Calculated properties

DFT-HSE06 predicts that oxygen vacancy in amorphous In–Ga–Zn–O (In:Ga:Zn = 1:1:2) (averaged over 7 O sites, each coordinated by 1 In, 1 Ga and 2 Zn) (remark: a learned potential made the glass; not checked against measurements; the RPA puts such levels lower in energy; some of its traps are shallow in r2SCAN, and may ionise in a larger cell) has a (2+/0) transition level below the conduction band of 0.03 eV, a trap depth below EC of the (+2/0) level, after any downhill migration hop in each charge state of -0.22 eV and a +2/0 thermodynamic charge-state transition level below the conduction band minimum, one site for both charges of 0.10 eV.
HISS predicts that chlorine substituting for oxygen in amorphous InGaZnO4 (O site with bonds of 1.97 Å to Zn, 2.01 Å to Ga, and 2.11 and 2.54 Å to In before substitution) (remark: a learned potential made the glass; not checked against measurements; one site in one model; includes a lasting rearrangement of the glass) has a (1+/1-) transition level below the conduction band of -0.53 eV.
DD-PBE0 predicts that O interstitial in amorphous In-Ga-O (In:Ga = 1:2) (site with a peroxide configuration at q = 0, O–Ga and O–In bonds of 1.95 and 2.36 Å on one O and 1.91 and 2.17 Å on the other, respectively) (remark: a learned potential made the glass; not checked against measurements, and a related check on crystals missed; one site in one model; includes a lasting rearrangement of the glass) has a (0/2-) transition level below the conduction band of 1.79 eV and a (0/2-) transition level above the valence band of 2.05 eV.
DD-PBE0 predicts that Cl on O's site in amorphous Ga-Zn oxide (Ga:Zn = 1:1) (at an O site originally bonded to Ga at 1.84 Å, Ga at 1.89 Å, Zn at 1.91 Å) (remark: a learned potential made the glass; not checked against measurements; one site in one model; includes a lasting rearrangement of the glass) has a (1+/1-) transition level below the conduction band of 0.59 eV.
DFT-HSE06 gives O_i defect in amorphous In-Ga-Zn oxide, cation ratio In:Ga:Zn = 3:1:2 (site that forms a peroxide in charge state 0, with one O bonded to Ga at 1.92 Å and Zn at 1.98 Å and the other to Ga at 2.02 and 2.09 Å) (remark: a learned potential made the glass; not checked against measurements, and a related check on crystals missed; a single hole may be bound too weakly; one site in one model) a (0/1-) acceptor level below the conduction band of -0.23 eV, a (1-/2-) double acceptor level below the conduction band of 1.37 eV, an acceptor ionization energy (0/1-) of 2.38 eV and a (1-/2-) double acceptor level above the valence band of 0.78 eV.
HISS predicts that N on O's site in amorphous In-Zn oxide (In:Zn = 1:2) (at an O site originally bonded to Zn at 1.96 Å, Zn at 2.03 Å, In at 2.06 Å, In at 2.46 Å) (remark: a learned potential made the glass; not checked against measurements, and a related check on crystals missed; a single hole may be bound too weakly; one site in one model) has a donor ionization energy (1+/0) of 0.90 eV, a (0/1-) acceptor level below the conduction band of 0.94 eV, a (1+/0) donor level above the valence band of 1.94 eV and an acceptor ionization energy (0/1-) of 1.89 eV.
DD-PBE0 gives H_i defect in amorphous In-Ga-Zn oxide, cation ratio In:Ga:Zn = 2:1:2 (per-site values, averaged) (remark: a learned potential made the glass; not checked against measurements; some of its traps are shallow in r2SCAN, and may ionise in a larger cell) a (1+/1-) transition level below the conduction band of -0.45 eV and a trap depth below EC of the (+1/-1) level, after any downhill migration hop in each charge state of -0.46 eV.
HISS predicts that the fluorine-on-oxygen substitutional defect in amorphous indium-gallium-zinc oxide (In:Ga:Zn molar ratio of 3:1:1) (oxygen position formerly bound to one zinc (1.91 Å) and two indium atoms (2.02, 2.03 Å)) (remark: a learned potential made the glass; not checked against measurements; one site in one model; the ion has left its site, so it's more like an interstitial near a neutral vacancy; includes a lasting rearrangement of the glass) has a (1+/1-) transition level below the conduction band of -1.00 eV.